When an F atom (bonded to Si, and to Ru of the surface) of intact adsorbed SiMe3F on Ru(0001), with a quarter layer of O in hcp hollows (2×2) (coverage 0.99 per nm²) is calculated with PBEsol ΔSCF on r2SCAN+rVV10 geometries (remark: its lab check passed, but had no case like this), the F 1s binding energy (referenced to the Fermi level, calibrated to one measured line) is 686.01 eV.
When a surface F atom (bonded to Si, and to Hf of the adsorbate; level with the adsorbate-free surface's top heavy atom) beside intact adsorbed HfCl4 on Si(100)-(2×1) with two F atoms per dimer, one at each end (adsorbate coverage of 0.85 per nm²) is calculated with HSE06 ΔSCF on r2SCAN+rVV10 geometries (remark: its lab check passed, but had no case like this; at best metastable, as a reacted form is lower), the fluorine 1s ionisation energy referred to the adsorbate-free surface's vacuum level after calibration against a single measured line is 692.29 eV.